First-principles data

## SiI2 adsorbate on the Ni/Si-terminated NiSi(111) facet
detailed balance with unit sticking on RPBE//rev-vdW-DF2 results
remark: the same calculation in rev-vdW-DF2 missed its lab check on binding energies; the surface itself rearranges; a bond is so stretched that an adsorbate may be little more than its pieces; some starts fell apart, so it may be short-lived
desorption rate constant at 200 °C, log10(k/s⁻¹): -0.9
desorption rate constant at 300 °C, log10(k/s⁻¹): 2.2
desorption rate constant at 400 °C, log10(k/s⁻¹): 4.4

## methanol on the bare GaAs(110) surface, not dissociated, surface concentration 0.74E14 cm-2
r2SCAN+rVV10 results
net QTAIM charge of the adsorbate: 0.01 e
vacuum level shift upon adsorption: -0.53 eV

## hydrogen interstitial (H_i) in a-In-Ga-Zn-O with In:Ga:Zn = 5:1:6, averaged over samples, Fermi level at E_C, chemical potential from ½H2
HISS results
remark: a learned potential made the glass; the activation energy is too high, to judge by measurements
formation energy of the most stable site plus percolation barrier for migration, charge +1: 0.35 eV

## zinc-blende GaP in F-43m, C on Ga's site, charge -1, C relaxed off the site, no free-carrier scattering, 1e20 defects/cm³
PBEsol (partly with r2SCAN force constants) + T-matrix and Boltzmann transport results
remark: the same calculation in r2SCAN missed its lab check on dopants that give free carriers; the defect's scattering is probably a little low; from a small supercell, whose images affect the defect strongly
lattice thermal conductivity κ_L at room temperature including only the force-constant perturbation of the defect: 36.8 W/(m·K)

## hexagonal nickel palladium arsenide NiPdAs in P-62m, r²SCAN geometry
HSE06 + Boltzmann transport with a constant mean free path results
remark: the same calculation in r2SCAN missed its lab check
apparent carrier concentration from the magnitude of the mean Hall coefficient at 295 K: 20.4 ×10²² cm⁻³
Hall mobility at 295 K normalized to a 1 nm mean free path: 0.215 cm²/Vs

## cubic RhAl (rhodium aluminide) in Pm-3m, vacancies created by randomly removing Rh atoms, c = 2.8/100 per lattice site, or 6% relative to Rh sites only
DFT (PBEsol) results
rms displacement u_rms of atoms from their lattice sites: 0.05 angstrom
largest principal strain against the perfect crystal at equal volume (in any cell, uncertain by up to 2 points): 0.2 %

## half-monolayer (2×1) phase of O in triply coordinated sites on Mo(110), surface Mo atom (bonded to O and 10 Mo, and to O of the adsorbate; 1.1 Å below the adsorbate-free surface's top heavy atom; one of 2 alike) beside intact adsorbed hexafluoroacetylacetone (enol), at a coverage of 0.89/nm²
r2SCAN on r2SCAN+rVV10 geometries results
remark: at best metastable, as a reacted form is lower
Mo Bader charge (ground state): 0.53 e
final-state partial charge on Mo from Bader analysis, including the charge of the core hole: 0.10 e
spread of initial-state Mo 3d5/2 binding-energy shifts over like sites (maximum minus minimum): 0.08 eV

## silicon (space group Fd-3m) with a substitutional thallium concentration of 1.5×10²¹ atoms/cm³ (3.12 at.%), periodic charge-neutral doping, pristine r2SCAN lattice constants, SOC not included
HSE06 on r2SCAN geometries results
remark: not checked against measurements
depth of the Fermi level below the VBM: 0.339 eV
E_C − E_F: 1.187 eV